{"compound": "InTe2Zr", "space_group": "P-3m1, No. 164", "method": "r2SCAN+rVV10", "mean Bader atomic volume of indium [Å3]": 29.6, "mean Bader atomic volume of zirconium [Å3]": 15.6, "mean Bader atomic volume of tellurium [Å3]": 36.5}
{"compound": "Ag4Mg8Sr", "space_group": "I4/mmm, No. 139", "method": "r2SCAN meta-GGA", "mean Bader atomic volume of strontium [Å3]": 21.3, "mean Bader atomic volume of magnesium [Å3]": 11.7, "mean Bader atomic volume of silver [Å3]": 41.4}
{"compound": "gamma-YPS", "space_group": "P21/c, No. 14", "method": "r2SCAN meta-GGA", "mean Bader atomic volume of yttrium [Å3]": 12.9, "mean Bader atomic volume of silicon [Å3]": 2.8, "mean Bader atomic volume of oxygen [Å3]": 15.8}
{"compound": "AgF4Mn", "space_group": "I41md, No. 109", "method": "r2SCAN+U", "mean Bader atomic volume of silver [Å3]": 20.1, "mean Bader atomic volume of manganese [Å3]": 8.3, "mean Bader atomic volume of fluorine [Å3]": 14.3}